First-principles data

A defect pair of a magnesium substitutional on silicon and an oxygen substitutional on carbon in 4H-carborundum in No. 186 (4H polytype, charge +1, spin 1/2, on the hexagonal site of C and the quasi-cubic site of Si, about C1 symmetry, nucleus: C with 4 Si at 1.88 to 1.90 Å, 2.89 Å from the atom with the most spin, the lower in isotropic coupling's size of 2 such) was studied in r²SCAN on HSE06 geometries, where its atomic spin population (Voronoi partitioning) equals 0.059 electrons.
Within r²SCAN on HSE06 geometries, a defect pair of an indium substitutional on hafnium and a tantalum substitutional on hafnium in m-hafnium dioxide (charge +1, spin 1/2, about C1 symmetry, nucleus: Hf with 7 O at 2.04 to 2.23 Å, 2.23 Å from the atom with the most spin) is found to have an atomic spin population (Voronoi partitioning) of -0.012 electrons.